Simulation summary

formula & symmetry & method & remark & result \\
\hline
Fm-3m Cu(111) on Pnma GeS(100) & - & r2SCAN+rVV10 & - & smallest cross-interface atomic separation 2.41 angstrom; dipole-induced potential shift at the interface 0.738 eV \\
P-43m Cu3TaSe4(110) on F-43m InP(110) & - & r2SCAN+rVV10 with HSE06 band edges & - & band offset VBM(film) − VBM(substrate) 0.186 eV; band offset CBM(film) − CBM(substrate) 1.20 eV \\
Na(110)/RhTe(10-10) & - & r2SCAN+rVV10 & - & interfacial work of separation 1.31 J m-2; smallest cross-interface atomic separation 3.01 angstrom; Φ(film) − Φ(substrate) -1.88 eV \\
Rb$_{2}$Se(111)/rhombohedral Al$_{2}$O$_{3}$(0001) & - & r2SCAN+rVV10 & - & interfacial work of separation 0.832 J m-2; smallest cross-interface atomic separation 2.48 angstrom; dipole-induced potential shift at the interface -2.18 eV \\
AlScCO & No. 186 & TASK & - & calculated band-gap energy 1.92 eV \\
RbNdO$_{2}$(0001)/CuGaS$_{2}$(101), fit 2 & - & r2SCAN+rVV10 & - & interfacial work of separation 0.196 J m-2; smallest cross-interface atomic separation 3.24 angstrom; dipole-induced potential shift at the interface -2.20 eV \\
I4/mmm In(101) on P6/mmm AlB2(0001) & - & r2SCAN+rVV10 & - & interfacial work of separation 1.59 J m-2; smallest cross-interface atomic separation 2.49 angstrom; Φ(film) − Φ(substrate) -2.14 eV \\
TiSe$_{2}$(0001)/K(111) & - & r2SCAN+rVV10 & - & interfacial work of separation 1.21 J m-2; smallest cross-interface atomic separation 3.02 angstrom; Φ(film) − Φ(substrate) 3.33 eV \\
BaMg$_{2}$P$_{2}$(10-11)/Cu$_{2}$ZnSiTe$_{4}$(001) stack & - & r2SCAN+rVV10 with HSE06 band edges & - & band offset VBM(film) − VBM(substrate) -0.106 eV; band offset CBM(film) − CBM(substrate) 0.772 eV \\
Sb$_{2}$Se$_{3}$(100) contacted by Re(0001) & - & r2SCAN+rVV10 with HSE06 band edges & this method failed a lab check: a barrier's change between two metals on one substrate & n-type SBH 0.717 eV; p-type SBH 0.624 eV \\
CdP$_{2}$(010)/monoclinic HfO$_{2}$(10-1) stack & - & r2SCAN+rVV10 with HSE06 band edges & - & band offset VBM(film) − VBM(substrate) 3.55 eV; band offset CBM(film) − CBM(substrate) 7.78e-05 eV \\
P-1 Te3SeO8(001) on I41/amd CaCrO4(100) & - & r2SCAN+rVV10 & - & interfacial work of separation 0.369 J m-2; smallest cross-interface atomic separation 2.48 angstrom; dipole-induced potential shift at the interface -0.990 eV \\